Relaxed structures from a DFT study of these cases:
- In on Si's site with added H near the interface of SiO2 on Si0.75Ge0.25(001) strained to Si
- In on Si's site near the interface of SiO2 on Si0.75Ge0.25(001) strained to Si

They can include metastable forms and reference structures, such as a clean host or a free molecule. Learned potentials proposed many of the starting structures, and made any amorphous part.

A periodic cell (Ge20H7InO69Si112), relaxed in r2SCAN:
209
Lattice="10.8886 0 0 0 10.8886 0 0.5327 0.1803 30.2467" pbc="T T T"
O 2.816 8.206 0.133
O 8.334 2.715 0.229
Si 4.397 4.125 0.634
Si 1.655 7.113 0.573
Si 3.937 9.328 0.61
Si 1.278 1.294 0.701
Si 7.254 1.576 0.746
Si 7.449 7.389 0.738
Si 9.141 9.111 0.729
Si 9.444 3.79 0.818
Si 2.807 5.428 1.832
Si 2.83 0.052 1.948
Si 8.319 5.534 1.941
Si 0.098 8.216 1.943
Si 5.581 8.215 1.924
Si 5.688 2.78 2.037
Si 8.294 10.86 2.077
Si 0.05 2.627 2.165
Si 4.204 6.788 3.241
Si 4.219 1.414 3.301
Si 1.501 4.087 3.306
Si 9.702 6.815 3.344
Si 1.473 9.566 3.32
Si 7.003 4.163 3.377
Si 6.854 9.562 3.388
Si 9.617 1.289 3.501
Si 2.872 8.186 4.633
Si 2.881 2.771 4.686
Ge 0.136 5.429 4.737
Ge 5.537 5.458 4.722
Si 8.304 8.194 4.678
Ge 5.51 0.035 4.766
Si 8.314 2.77 4.759
Ge 0.13 10.831 4.819
Ge 1.528 1.406 6.127
Si 4.194 4.089 6.132
Ge 1.532 6.85 6.105
Ge 6.956 6.851 6.116
Si 4.157 9.514 6.118
Ge 6.932 1.423 6.152
Si 9.663 4.079 6.156
Si 9.615 9.479 6.161
Si 0.134 2.744 7.52
Si 5.55 2.77 7.529
Si 8.305 5.445 7.505
Si 2.865 5.458 7.506
Si 5.558 8.207 7.491
Si 11.008 8.168 7.516
Si 2.849 10.885 7.515
Si 8.296 10.889 7.506
Si 4.19 1.395 8.856
Si 9.649 1.375 8.856
Si 1.514 4.084 8.867
Si 6.947 4.096 8.882
Si 4.21 6.845 8.854
Si 9.653 6.806 8.867
Si 1.484 9.528 8.876
Si 6.919 9.551 8.867
Si 8.311 2.728 10.234
Si 2.882 8.208 10.237
Si 8.301 8.194 10.2
Si 2.876 2.75 10.25
Ge 11.011 5.416 10.251
Ge 5.55 5.457 10.255
Ge 5.528 10.919 10.255
Ge 10.996 10.896 10.263
Si 9.658 4.029 11.64
Ge 1.548 6.809 11.626
Ge 6.942 6.861 11.645
Si 9.614 9.512 11.615
Ge 1.543 1.383 11.676
Ge 6.918 1.415 11.68
Si 4.199 4.09 11.677
Si 4.17 9.583 11.676
Si 8.326 5.42 12.946
Si 11.011 8.169 12.906
Si 11.062 2.751 13.043
Si 5.559 8.263 13.006
Si 8.222 10.82 13.001
Si 5.505 2.745 13.12
Si 2.89 5.44 13.078
Si 2.874 10.921 13.149
Si 9.661 1.276 14.224
Si 6.772 4.367 14.26
Si 1.419 9.446 14.29
Si 4.217 6.938 14.36
Si 1.575 4.042 14.46
Si 6.861 9.56 14.472
Si 4.205 1.424 14.566
In 9.666 6.813 14.577
H 7.631 3.581 15.447
Si 10.89 10.719 15.609
Si 2.746 8.157 15.718
Ge 5.731 5.83 15.834
Si 8.631 2.447 15.926
Si 3.072 2.958 15.947
Si 8.175 8.303 15.93
Ge 5.565 10.931 15.941
Ge 11.168 5.308 15.978
O 1.109 0.82 16.316
Si 4.242 4.608 17.077
Si 3.917 9.614 17.099
Si 10.238 3.534 17.198
Si 1.857 6.53 17.201
Si 9.399 9.759 17.174
Si 7.293 1.096 17.276
Si 0.94 1.883 17.522
O 2.438 2.519 17.456
Ge 6.882 7.208 17.572
O 3.131 5.635 17.723
H 2.999 10.537 17.819
O 8.399 10.908 17.827
O 5.091 3.984 18.313
O 6.808 2 18.536
O 1.155 7.189 18.518
O 10.064 8.967 18.452
H 9.754 3.834 18.559
Si 5.259 8.56 18.647
O 0.506 1.057 18.843
Si 6.348 3.427 19.142
O 7.592 4.477 19.163
O 9.601 6.429 19.203
Si 10.669 7.666 19.212
Si 8.021 6.041 19.4
O 5.886 9.855 19.467
O 4.64 7.57 19.805
Si 11.001 1.176 20.406
O 5.837 3.182 20.638
O 9.396 1.116 20.702
O 11.052 8.122 20.718
O 0.69 2.588 20.909
O 4.689 0.823 21.039
O 7.748 6.346 20.986
Si 5.648 10.417 20.972
O 0.762 10.751 21.107
O 3.265 2.978 21.265
Si 4.525 7.7 21.417
Si 4.731 2.376 21.493
O 7.079 10.865 21.545
O 1.595 4.972 21.646
Si 10.964 9.405 21.7
Si 8.627 0.238 21.843
Si 1.787 3.352 21.811
O 3.011 7.305 21.819
O 4.936 9.223 21.82
O 9.385 9.7 21.947
O 5.504 6.679 22.19
Si 7.003 6.131 22.416
Si 2.327 6.062 22.595
O 7.001 4.573 22.88
O 5.228 2.549 23.026
O 0.812 9.1 23.094
O 8.733 1.012 23.251
O 1.517 2.833 23.314
O 3.494 5.231 23.352
O 7.664 6.997 23.616
O 1.336 6.62 23.736
Si 6.227 3.524 23.854
H 1.977 3.238 24.058
Si 0.656 7.99 24.252
O 10.001 7.684 24.498
Si 8.104 1.222 24.716
O 7.229 2.584 24.7
O 5.367 4.39 24.918
Si 3.936 5.127 24.894
Si 8.55 7.212 24.952
O 7.202 10.809 25.12
O 2.768 4.205 25.548
O 4.041 6.591 25.559
O 1.313 8.523 25.61
O 9.342 1.429 25.735
O 8.656 5.801 25.757
O 7.963 8.381 25.917
O 5.446 8.844 25.927
H 2.777 10.555 26.011
Si 6.888 9.575 26.136
O 0.759 2.708 26.379
Si 4.558 7.679 26.645
Si 2.135 9.416 26.677
Si 2.035 3.58 26.844
Si 10.161 2.24 26.861
O 9.348 3.605 27.206
Si 8.951 5.181 27.224
O 3.277 8.424 27.301
O 3.105 2.626 27.583
O 6.924 10.214 27.63
O 5.268 4.177 27.655
O 5.431 6.853 27.743
O 1.631 4.808 27.803
O 1.123 9.982 27.808
O 10.173 6.034 27.895
O 5.369 1.472 27.963
O 10.358 1.201 28.095
O 7.603 5.34 28.094
Si 4.558 2.838 28.253
Si 6.017 5.46 28.334
Si 6.153 0.256 28.706
Si 0.573 5.555 28.765
Si 11.023 10.783 28.804
O 9.908 9.757 29.394
O 1.368 6.765 29.485
H 7.697 7.345 29.549
O 5.104 10.213 29.517
O 7.224 0.954 29.686
O 4.411 3.131 29.841
O 10.915 4.479 29.831
H 2.324 2.408 29.942
O 5.741 5.394 29.936
O 0.93 0.358 30.127

A periodic cell (Ge20H7InO69Si112, charge -1, net moment 1 μB), relaxed in r2SCAN:
209
Lattice="10.8886 0 0 0 10.8886 0 0.5327 0.1803 30.2467" pbc="T T T"
O 2.82 8.202 0.135
O 8.337 2.712 0.231
Si 4.402 4.126 0.643
Si 1.659 7.111 0.583
Si 3.94 9.325 0.618
Si 1.284 1.29 0.707
Si 7.455 7.388 0.744
Si 9.146 9.111 0.736
Si 7.256 1.575 0.754
Si 9.447 3.786 0.824
Si 2.812 5.427 1.841
Si 8.324 5.532 1.946
Si 5.585 8.213 1.931
Si 2.833 0.048 1.956
Si 5.691 2.78 2.045
Si 0.102 8.214 1.95
Si 8.297 10.859 2.084
Si 0.053 2.622 2.17
Si 4.222 1.412 3.31
Si 1.505 4.083 3.313
Si 4.209 6.786 3.25
Si 9.706 6.812 3.35
Si 1.477 9.563 3.33
Si 7.009 4.161 3.386
Si 6.857 9.56 3.396
Si 9.621 1.286 3.509
Si 2.877 8.184 4.644
Si 2.885 2.768 4.696
Ge 0.139 5.426 4.744
Ge 5.543 5.456 4.732
Si 8.308 8.191 4.686
Ge 5.514 0.034 4.775
Si 8.319 2.766 4.769
Ge 0.135 10.83 4.83
Ge 1.534 1.404 6.139
Si 4.199 4.085 6.142
Ge 1.535 6.846 6.112
Ge 6.962 6.849 6.127
Si 4.163 9.512 6.129
Ge 6.936 1.42 6.163
Si 9.67 4.074 6.165
Si 9.619 9.476 6.169
Si 0.142 2.743 7.535
Si 5.554 2.765 7.542
Si 8.309 5.437 7.513
Si 2.869 5.455 7.514
Si 5.564 8.207 7.504
Si 11.011 8.163 7.524
Si 2.857 10.884 7.528
Si 8.302 10.886 7.516
Si 4.197 1.391 8.876
Si 9.65 1.375 8.867
Si 1.53 4.078 8.884
Si 6.952 4.091 8.895
Si 4.212 6.841 8.861
Si 9.659 6.797 8.874
Si 1.486 9.526 8.883
Si 6.928 9.55 8.882
Si 2.887 8.208 10.244
Si 8.302 8.176 10.208
Si 8.314 2.724 10.254
Si 2.897 2.753 10.279
Ge 11.015 5.406 10.261
Ge 5.545 5.45 10.26
Ge 5.544 10.923 10.277
Ge 11.001 10.894 10.27
Ge 1.559 6.8 11.628
Ge 6.948 6.836 11.648
Si 9.619 9.498 11.613
Ge 1.547 1.38 11.684
Ge 6.915 1.431 11.72
Si 9.659 4.031 11.658
Si 4.241 4.073 11.717
Si 4.178 9.578 11.686
Si 11.034 8.175 12.902
Si 8.298 5.394 12.952
Si 5.564 8.244 13.004
Si 8.237 10.812 12.993
Si 11.047 2.727 13.055
Si 2.903 5.431 13.075
Si 5.588 2.814 13.203
Si 2.894 10.935 13.153
Si 9.638 1.263 14.25
Si 1.443 9.445 14.285
Si 1.571 4.044 14.444
Si 4.24 6.908 14.368
Si 6.854 9.562 14.458
Si 4.221 1.455 14.56
Si 7.108 4.239 14.589
In 9.656 6.81 14.559
H 8.146 4.98 15.632
Si 10.893 10.703 15.59
Si 8.432 2.604 15.723
Si 2.764 8.142 15.707
Ge 5.734 5.782 15.843
Si 8.158 8.306 15.922
Ge 5.564 10.943 15.926
Si 3.056 2.972 15.952
Ge 11.152 5.292 15.967
O 1.108 0.794 16.319
Si 10.131 3.489 17.073
Si 4.219 4.614 17.108
Si 3.92 9.62 17.085
Si 9.38 9.783 17.145
Si 7.311 1.168 17.185
Si 1.836 6.531 17.181
O 2.37 2.552 17.443
Si 0.875 1.901 17.477
Ge 6.849 7.209 17.556
O 3.101 5.644 17.744
H 2.991 10.54 17.796
O 8.42 10.986 17.757
H 9.67 3.824 18.437
O 5.038 3.991 18.371
O 6.809 2.03 18.478
O 1.122 7.227 18.478
O 10.012 9 18.455
Si 5.259 8.575 18.64
O 0.464 1.097 18.826
Si 6.339 3.43 19.126
O 7.566 4.497 19.168
O 9.582 6.444 19.19
Si 10.638 7.69 19.181
Si 7.998 6.063 19.377
O 5.886 9.862 19.481
O 4.64 7.585 19.81
Si 10.981 1.199 20.385
O 5.869 3.139 20.636
O 9.38 1.146 20.712
O 11.036 8.133 20.694
O 0.689 2.596 20.914
O 7.742 6.363 20.977
Si 5.639 10.423 20.978
O 4.663 0.816 21.06
O 0.74 10.766 21.081
O 3.277 3.001 21.25
Si 4.529 7.708 21.416
Si 4.734 2.376 21.483
O 1.595 4.978 21.648
O 7.061 10.892 21.563
Si 10.946 9.418 21.666
Si 8.616 0.254 21.839
Si 1.795 3.357 21.799
O 3.013 7.314 21.824
O 4.94 9.227 21.838
O 9.368 9.712 21.928
O 5.503 6.687 22.201
Si 7.006 6.142 22.403
Si 2.324 6.072 22.591
O 7.001 4.584 22.878
O 5.217 2.564 23.024
O 0.794 9.112 23.065
O 8.737 1.007 23.26
O 1.544 2.833 23.307
O 3.487 5.243 23.358
O 7.679 7 23.608
O 1.327 6.635 23.728
Si 6.223 3.534 23.844
H 2.012 3.242 24.042
Si 0.656 8.014 24.232
O 10.006 7.712 24.519
Si 8.098 1.228 24.716
O 7.224 2.591 24.694
O 5.369 4.4 24.917
Si 3.936 5.133 24.895
Si 8.553 7.222 24.947
O 7.192 10.818 25.128
O 2.773 4.206 25.552
O 4.036 6.593 25.569
O 1.338 8.561 25.574
O 9.331 1.437 25.744
O 8.667 5.813 25.758
O 7.952 8.384 25.914
O 5.437 8.851 25.937
H 2.798 10.579 26.039
Si 6.881 9.581 26.139
O 0.758 2.708 26.381
Si 4.551 7.683 26.652
Si 2.139 9.432 26.672
Si 2.034 3.582 26.845
Si 10.158 2.245 26.865
O 9.351 3.615 27.207
Si 8.953 5.191 27.225
O 3.267 8.428 27.304
O 3.104 2.63 27.589
O 6.923 10.216 27.634
O 5.267 4.18 27.658
O 1.626 4.811 27.799
O 5.424 6.858 27.751
O 1.108 9.983 27.793
O 10.172 6.041 27.906
O 5.367 1.474 27.968
O 10.356 1.206 28.098
O 7.599 5.348 28.086
Si 4.558 2.841 28.259
Si 6.015 5.463 28.337
Si 6.152 0.258 28.713
Si 0.573 5.554 28.772
Si 11.022 10.786 28.804
O 9.91 9.762 29.398
O 1.373 6.761 29.492
O 5.104 10.213 29.521
H 7.704 7.347 29.553
O 7.224 0.956 29.69
O 4.414 3.135 29.845
O 10.916 4.473 29.831
O 5.746 5.393 29.939
H 2.332 2.407 29.953
O 0.945 0.358 30.117

A periodic cell (Ge20H7InO69Si112, charge -1, net moment 1 μB), relaxed in r2SCAN:
209
Lattice="10.8886 0 0 0 10.8886 0 0.5327 0.1803 30.2467" pbc="T T T"
O 2.814 8.186 0.126
O 8.337 2.699 0.224
Si 4.386 4.116 0.65
Si 1.653 7.096 0.576
Si 3.928 9.312 0.611
Si 1.268 1.272 0.706
Si 7.247 1.571 0.748
Si 7.444 7.365 0.72
Si 9.128 9.092 0.707
Si 9.452 3.767 0.816
Si 2.795 5.412 1.836
Si 2.819 0.025 1.948
Si 8.318 5.512 1.924
Si 0.084 8.196 1.927
Si 5.577 8.189 1.91
Si 5.679 2.761 2.036
Si 8.283 10.836 2.06
Si 0.049 2.606 2.169
Si 4.201 6.763 3.229
Si 4.213 1.385 3.295
Si 1.498 4.063 3.307
Si 9.697 6.789 3.33
Si 1.463 9.534 3.31
Si 7.004 4.136 3.363
Si 6.85 9.533 3.375
Si 9.611 1.255 3.486
Si 2.863 8.151 4.618
Si 2.875 2.738 4.679
Si 8.306 2.731 4.742
Ge 0.126 5.402 4.728
Ge 5.529 5.421 4.7
Si 8.295 8.159 4.667
Ge 0.119 10.795 4.805
Ge 5.503 10.889 4.755
Ge 1.519 1.366 6.107
Ge 6.93 1.382 6.139
Si 9.655 4.037 6.135
Si 4.194 4.051 6.119
Ge 1.529 6.814 6.093
Ge 6.944 6.803 6.091
Si 9.611 9.441 6.147
Si 4.151 9.472 6.098
Si 5.547 2.726 7.514
Si 11.01 2.699 7.497
Si 2.862 5.417 7.49
Si 8.287 5.392 7.477
Si 11.001 8.127 7.501
Si 5.545 8.151 7.464
Si 2.838 10.839 7.488
Si 8.291 10.843 7.494
Si 4.186 1.336 8.822
Si 9.642 1.334 8.844
Si 1.508 4.033 8.835
Si 4.201 6.801 8.844
Si 9.635 6.752 8.825
Si 6.919 9.475 8.83
Si 6.946 4.044 8.873
Si 1.477 9.49 8.859
Si 2.869 2.69 10.208
Si 8.304 2.671 10.237
Ge 5.549 5.413 10.236
Ge 10.979 5.354 10.196
Si 8.294 8.121 10.179
Si 2.866 8.165 10.225
Ge 5.522 10.832 10.193
Ge 10.989 10.853 10.25
Ge 6.902 1.294 11.626
Si 4.201 4.011 11.622
Si 9.661 3.989 11.632
Ge 1.484 6.762 11.563
Ge 6.964 6.782 11.642
Si 9.608 9.449 11.585
Ge 1.546 1.339 11.659
Si 4.177 9.533 11.659
Si 2.826 5.367 12.945
Si 10.984 8.118 12.899
Si 5.504 2.632 13.025
Si 11.055 2.69 13.032
Si 8.298 5.317 12.967
Si 5.574 8.205 12.978
Si 8.229 10.74 12.98
Si 2.883 10.883 13.129
Si 9.638 1.22 14.213
Si 4.171 6.81 14.187
Si 6.974 3.928 14.264
Si 1.438 9.396 14.256
Si 1.577 4.029 14.419
Si 4.199 1.404 14.549
Si 6.856 9.504 14.486
In 9.628 6.766 14.584
Ge 5.703 5.527 15.426
Si 8.409 2.615 15.622
Si 2.812 8.083 15.624
Si 10.917 10.69 15.568
H 6.771 6.535 15.831
Si 3.091 2.997 15.942
Ge 5.603 10.952 15.922
Ge 0.312 5.31 15.959
Si 8.16 8.268 16
O 1.107 0.813 16.294
Si 10.1 3.517 16.991
Si 3.964 9.567 16.998
Si 4.339 4.648 17.069
Si 9.423 9.788 17.142
Si 7.372 1.215 17.171
Si 1.914 6.537 17.159
Si 0.856 1.934 17.436
O 2.344 2.609 17.407
O 8.478 0.132 17.735
O 3.226 5.69 17.683
H 2.973 10.459 17.663
Ge 7.087 7.531 17.989
H 9.584 3.844 18.337
O 5.193 4.103 18.339
O 10.114 9.011 18.43
O 6.949 2.141 18.455
O 1.238 7.252 18.469
Si 5.233 8.697 18.711
O 0.471 1.16 18.813
Si 6.45 3.512 19.149
Si 10.768 7.732 19.191
O 7.644 4.611 19.305
O 9.752 6.453 19.29
O 5.639 10.092 19.502
Si 8.165 6.147 19.57
O 4.565 7.715 19.851
Si 11.01 1.296 20.376
O 5.91 3.136 20.62
O 9.412 1.249 20.721
O 11.171 8.243 20.682
O 0.725 2.709 20.859
Si 5.603 10.523 21.051
O 0.778 10.883 21.105
O 3.315 3.136 21.203
O 7.982 6.398 21.18
O 4.619 0.889 21.266
Si 4.744 2.478 21.514
Si 4.573 7.772 21.462
O 7.087 10.967 21.488
O 1.627 5.084 21.649
Si 10.994 9.514 21.66
Si 8.633 0.321 21.808
Si 1.827 3.459 21.76
O 3.07 7.407 21.931
O 5.043 9.262 21.921
O 9.402 9.783 21.866
O 5.574 6.686 22.119
Si 7.065 6.192 22.491
Si 2.348 6.148 22.631
O 7.065 4.635 22.962
O 5.193 2.72 23.052
O 0.788 9.194 23.085
O 8.715 1.035 23.256
O 1.578 2.896 23.254
O 3.499 5.296 23.393
O 1.32 6.699 23.745
O 7.593 7.085 23.737
Si 6.24 3.604 23.903
H 2.057 3.272 23.999
Si 0.644 8.079 24.238
O 9.989 7.769 24.506
Si 8.081 1.237 24.717
O 7.197 2.595 24.725
Si 3.936 5.162 24.93
O 5.397 4.484 24.973
Si 8.561 7.276 25.012
O 7.187 10.816 25.12
O 2.788 4.19 25.549
O 3.986 6.617 25.616
O 1.321 8.609 25.591
O 9.314 1.439 25.744
O 8.702 5.849 25.783
O 5.458 8.838 25.939
O 7.996 8.427 26.01
H 2.791 10.625 26.035
Si 6.885 9.597 26.158
O 0.741 2.704 26.354
Si 4.543 7.707 26.676
Si 2.139 9.479 26.678
Si 2.01 3.583 26.827
Si 10.145 2.25 26.859
O 9.348 3.625 27.206
Si 8.938 5.196 27.244
O 3.275 8.488 27.314
O 3.057 2.634 27.606
O 6.899 10.252 27.638
O 5.208 4.195 27.669
O 1.58 4.827 27.751
O 5.401 6.872 27.78
O 1.116 10.024 27.806
O 5.325 1.486 27.969
O 10.13 6.045 27.97
O 10.342 1.22 28.1
O 7.559 5.328 28.066
Si 4.513 2.849 28.268
Si 5.982 5.465 28.344
Si 6.119 0.278 28.715
Si 0.561 5.544 28.776
Si 10.999 10.796 28.806
O 9.889 9.751 29.37
O 1.378 6.743 29.482
H 7.689 7.321 29.531
O 5.082 10.218 29.52
O 7.196 0.977 29.681
O 10.944 4.439 29.832
H 2.314 2.366 29.932
O 4.38 3.132 29.855
O 5.736 5.381 29.948
O 0.887 0.352 30.145

A periodic cell (Ge20H7InO69Si112), relaxed in r2SCAN:
209
Lattice="10.8886 0 0 0 10.8886 0 0.5327 0.1803 30.2467" pbc="T T T"
O 2.826 8.204 0.126
O 8.346 2.716 0.222
Si 4.4 4.128 0.637
Si 1.666 7.113 0.571
Si 3.943 9.328 0.607
Si 1.285 1.288 0.699
Si 7.261 1.582 0.741
Si 7.457 7.384 0.724
Si 9.145 9.108 0.714
Si 9.461 3.786 0.81
Si 2.813 5.429 1.831
Si 2.837 0.047 1.944
Si 8.332 5.531 1.926
Si 0.103 8.215 1.931
Si 5.59 8.211 1.91
Si 5.695 2.78 2.031
Si 8.3 10.857 2.062
Si 0.062 2.624 2.161
Si 4.217 6.785 3.23
Si 4.229 1.408 3.292
Si 1.512 4.083 3.3
Si 9.712 6.81 3.33
Si 1.481 9.559 3.31
Si 7.018 4.159 3.364
Si 6.864 9.556 3.374
Si 9.627 1.28 3.486
Si 2.882 8.178 4.619
Si 2.892 2.763 4.675
Si 8.325 2.759 4.743
Ge 0.144 5.423 4.724
Ge 5.549 5.451 4.705
Si 8.313 8.186 4.664
Ge 0.138 10.823 4.806
Ge 5.52 10.915 4.753
Ge 1.538 1.395 6.11
Ge 6.945 1.41 6.136
Si 4.21 4.078 6.114
Si 9.675 4.066 6.137
Ge 1.545 6.839 6.088
Ge 6.968 6.838 6.099
Si 4.169 9.503 6.101
Si 9.627 9.468 6.144
Si 0.144 2.732 7.503
Si 5.563 2.757 7.509
Si 2.879 5.445 7.484
Si 8.314 5.426 7.484
Si 0.131 8.155 7.495
Si 5.568 8.192 7.472
Si 2.859 10.871 7.495
Si 8.309 10.874 7.49
Si 4.203 1.378 8.83
Si 9.657 1.363 8.839
Si 1.534 4.065 8.842
Si 4.22 6.83 8.834
Si 9.667 6.786 8.839
Si 6.939 9.525 8.845
Si 6.961 4.077 8.864
Si 1.493 9.516 8.854
Si 2.892 2.73 10.227
Si 8.32 2.711 10.224
Ge 5.562 5.442 10.228
Ge 11.021 5.389 10.216
Si 2.888 8.192 10.213
Si 8.317 8.161 10.179
Ge 5.543 10.895 10.215
Ge 11.006 10.883 10.241
Si 9.679 4.015 11.618
Si 4.228 4.059 11.646
Ge 1.54 6.795 11.59
Ge 6.974 6.815 11.623
Si 9.628 9.489 11.586
Si 4.185 9.569 11.638
Ge 1.556 1.367 11.653
Ge 6.922 1.376 11.656
Si 8.328 5.365 12.935
Si 11.018 8.158 12.89
Si 5.596 8.254 12.946
Si 11.058 2.714 13.022
Si 2.881 5.399 13.011
Si 8.248 10.795 12.973
Si 5.524 2.725 13.094
Si 2.893 10.905 13.113
Si 9.647 1.26 14.224
Si 4.219 6.929 14.248
Si 7.072 4.021 14.331
Si 1.454 9.429 14.258
Si 1.565 4.037 14.424
Si 6.854 9.554 14.445
Si 4.205 1.411 14.537
In 9.672 6.779 14.543
Ge 5.619 5.493 15.491
Si 10.906 10.695 15.558
Si 8.43 2.627 15.675
Si 2.794 8.13 15.676
Si 3.015 2.916 15.926
Si 8.155 8.267 15.894
Ge 5.59 10.956 15.916
Ge 0.292 5.306 15.96
O 1.085 0.799 16.322
Si 10.114 3.522 17.041
H 6.142 6.225 17.048
Si 3.947 9.617 17.044
Si 4.217 4.547 17.06
Si 9.399 9.759 17.104
Si 7.348 1.192 17.167
Si 1.882 6.532 17.16
O 2.332 2.562 17.433
Si 0.833 1.906 17.477
O 3.18 5.653 17.679
H 2.99 10.521 17.738
O 8.44 10.974 17.702
Ge 7.018 7.396 17.784
O 5.146 4.03 18.279
H 9.619 3.851 18.393
O 10.033 8.96 18.404
O 6.905 2.078 18.47
O 1.198 7.238 18.466
Si 5.241 8.659 18.688
O 0.427 1.115 18.829
Si 6.398 3.465 19.121
O 7.596 4.568 19.212
Si 10.72 7.708 19.182
O 9.696 6.432 19.259
Si 8.118 6.089 19.504
O 5.836 9.962 19.501
O 4.604 7.654 19.817
Si 10.975 1.257 20.398
O 5.858 3.165 20.598
O 9.376 1.201 20.728
O 11.121 8.216 20.665
O 0.688 2.671 20.871
Si 5.632 10.478 21.025
O 4.646 0.858 21.108
O 7.872 6.383 21.088
O 0.753 10.845 21.111
O 3.276 3.063 21.209
Si 4.54 7.741 21.435
Si 4.724 2.43 21.479
O 1.601 5.035 21.648
O 7.069 10.937 21.574
Si 10.974 9.476 21.669
Si 8.627 0.284 21.849
Si 1.797 3.413 21.776
O 3.032 7.356 21.856
O 4.972 9.25 21.866
O 9.383 9.739 21.883
O 5.537 6.687 22.138
Si 7.027 6.162 22.458
Si 2.334 6.11 22.612
O 7.022 4.6 22.9
O 5.204 2.629 23.012
O 0.797 9.151 23.073
O 8.763 1.006 23.28
O 1.548 2.857 23.27
O 3.498 5.27 23.362
O 1.333 6.672 23.741
O 7.613 7.036 23.685
Si 6.226 3.555 23.86
H 2.007 3.247 24.022
Si 0.643 8.046 24.236
O 9.984 7.735 24.471
Si 8.098 1.227 24.728
O 7.211 2.582 24.687
O 5.377 4.426 24.929
Si 3.935 5.143 24.904
Si 8.556 7.247 24.982
O 7.195 10.812 25.121
O 2.773 4.199 25.535
O 4.023 6.602 25.578
O 1.296 8.585 25.594
O 9.316 1.445 25.767
O 8.697 5.831 25.767
O 5.455 8.842 25.931
O 7.984 8.405 25.965
H 2.786 10.594 26.007
Si 6.889 9.587 26.149
O 0.749 2.713 26.366
Si 4.549 7.696 26.654
Si 2.134 9.457 26.667
Si 2.024 3.589 26.831
Si 10.155 2.257 26.875
O 9.354 3.629 27.219
Si 8.952 5.202 27.239
O 3.268 8.456 27.29
O 3.086 2.641 27.589
O 6.916 10.237 27.634
O 5.245 4.195 27.656
O 1.61 4.831 27.765
O 5.409 6.871 27.762
O 1.129 10.02 27.802
O 10.157 6.056 27.939
O 5.353 1.488 27.961
O 10.361 1.226 28.113
O 7.583 5.355 28.073
Si 4.541 2.853 28.255
Si 6.002 5.473 28.335
Si 6.142 0.277 28.707
Si 0.577 5.56 28.767
Si 11.021 10.798 28.807
O 9.908 9.759 29.378
O 1.386 6.762 29.481
H 7.703 7.341 29.535
O 5.099 10.228 29.516
O 7.218 0.976 29.678
O 4.402 3.141 29.843
O 10.945 4.465 29.827
H 2.327 2.386 29.926
O 5.746 5.395 29.939
O 0.918 0.353 30.143
